First-principles data

monoclinic Al3 In2 P4 Sb1(010) surface [Cm], 8.2 Å thick film | HISS (remark: doubtful: it includes the strain energy of another functional's geometry) | E_surf: 0.79 J/m2
hexagonal Ga1 Sr1 Zn1(11-20) surface [P63/mmc], 4.5 Å thick film | HSE | calculated band-gap energy: 0.00 eV
Zr5Zn [P4/mmm] | r²SCAN | near-Fermi-level density of states (DOS, window half-width ≈ 0.4 eV): 1.128 states/eV per atom
orthorhombic Co1 Ge1 Ti1 [Cmc21] | optB88-vdW | near-Fermi-level density of states (DOS, window half-width ≈ 0.4 eV): 0.854 states/eV per atom
rhombohedral As1 Bi1 La2 [R-3m], S replacing Bi, substituted fraction x = 1/7 | r²SCAN | energy of substitution: -2.32 eV
tetragonal As1 Cu1 O1 Pd1 [P4/nmm] | GGA-PBEsol (remark: without LO-TO splitting) | maximum zone-center phonon frequency (no LO-TO splitting): 521 cm^-1
monoclinic Ba5 Bi2 O2(001) surface [C2/m], 15.5 Å thick film | MS0 | electron affinity χ: 1.79 eV
tetragonal Al5 Cu1 Ir4(110) surface [P4/mmm], 4.2 Å thick film | HSE (remark: doubtful: it includes the strain energy of another functional's geometry) | E_surf: 2.17 J/m2
tetragonal Al1 Mo1 Ru1 [I4mm] | PET-OMat-S (machine-learned potential) | Hill shear modulus: 116.0 GPa | aggregate Young's modulus Y (VRH): 294.2 GPa | elastic stiffness coefficient c11: 356.5 GPa | elastic stiffness coefficient c12: 132.3 GPa | elastic stiffness coefficient c13: 162.1 GPa | elastic stiffness coefficient c33: 281.8 GPa
CrMnIrSi [F-43m], (110) surface, 4.1 Å film | HSEsol | near-Fermi-level density of states (DOS, window half-width ≈ 0.2 eV): 0.300 states/eV per atom | spin polarization P close to the Fermi level: -2.07 % | largest local magnetic moment (spin contribution): 4.410 Bohr magnetons
monoclinic C1 K1 N1 Se1 [P21/c], Na replacing K, substituted fraction x = 1/8 | B1WC | calculated largest E_g near the Fermi energy: 4.751 eV | calculated E_gap (HOMO-LUMO): 4.751 eV
orthorhombic Ca1 O3 Zr1(010) surface [Cmcm], 10.3 Å thick film | HISS | electron affinity χ: 1.08 eV
trigonal Ag1 Cu2(11-20) surface [P3112], 8.4 Å thick film | HSEsol | work function φ: 4.36 eV
rhombohedral Cs1 S2 Sc1 [R-3m], Ti replacing Sc, substituted fraction x = 1/7 | r²SCAN | a-axis length: 3.864 Å | cell parameter along the c axis: 23.84 Å | average nearest-neighbor distance at the 6-coordinate dopant site: 2.571 Å | change in cell volume per atom: -0.921 %
Heusler Ni2MnSn(110) surface, 8.4 Å thick film | r²SCAN | net spin moment: 1.16 μB/atom
La2RhNiB2N2 [P-4m2], neutral Ni vacancy, 32-atom cell, from the pure elements | r2SCAN+rVV10 | defect formation energy: 2.11 eV
orthorhombic Cl1 I1 O4 Pb2 Sb2 [Amm2] | HSE | formation energy per atom: -1.19 eV per atom
monoclinic Co2 Ga3 La3(010) surface [C2/m], 4.4 Å thick film | r²SCAN | near-Fermi-level density of states (DOS, window half-width ≈ 0.2 eV): 0.715 states/eV per atom
monoclinic Pb6 S5 Te1 [C2/m] | GGA-PBEsol (remark: doubtful: the gap is so narrow that the bands may be inverted) | hole effective mass (harmonic mean over directions): 0.108 m0
monoclinic Mo3 S5 Se5 W2 [Cm] | r2SCAN+D3(BJ) | calculated minimum vertical band gap: 1.614 eV
rhombohedral Ag3 Al2 Cu2(11-20) surface [R3m], 4.2 Å thick film | r2SCAN+SOC (remark: doubtful: it includes the strain energy of another functional's geometry) | E_surf: 1.21 J/m2
NiAs-type PtSn, Lu replacing Pt, substituted fraction x = 1/16 | GGA-PBEsol | near-Fermi-level density of states (DOS, window half-width ≈ 0.4 eV): 0.417 states/eV per atom
monoclinic Al2 Co2 Mo3 Pt1 [Pm] | GGA-PBEsol | a-axis length: 5.176 Å | b-axis length: 4.328 Å | cell parameter along the c axis: 5.361 Å
SrSn3 [R-3m] | vdW-DF2 | near-Fermi-level density of states (DOS, window half-width ≈ 0.4 eV): 0.473 states/eV per atom